According to r2SCAN, hydrogen at the Σ5 (210)[001] symmetric tilt grain boundary in bcc tungsten (1 solute atom per 0.90 nm²) (remark: not checked against measurements) has a free-surface segregation energy from an interstitial site in bulk W (negative if bound) (solute at its most stable site on either fracture surface) of -1.93 eV.